Calculated properties

DFT (PBEsol) predicts that a hafnium-on-niobium substitution (HfNb) in KNbO3 (potassium niobate) (Fd-3m, no. 227) (1 in 8) has a ΔE_sub of 0.58 eV.

vdW-DF2 predicts that a neutral Zn-on-Se antisite (next to 4 Zn) in Hg2Zn2Se3Te (P-4m2) (32-atom cell) (remark: doubtful: the moment doesn't fit the electron count, so bands are partly filled on this k-mesh) has a net spin magnetisation per cell of 0.551 Bohr magnetons and a largest atomic spin magnetic moment of 0.052 Bohr magnetons.

hybrid DFT (HSE06) predicts that the ordered In0.5Al0.5Se (1 0 0) surface (I4/mcm, no. 140) (8.1 Å film) has a vacuum work function of 5.20 eV.

SOGGA gives a neutral Ta vacancy (next to 12 Ta and 2 Zn) in Ta8Zn (I4/mmm) (27-atom cell) a DOS near EF (about ±0.4 eV) of 1.041 states/eV per atom.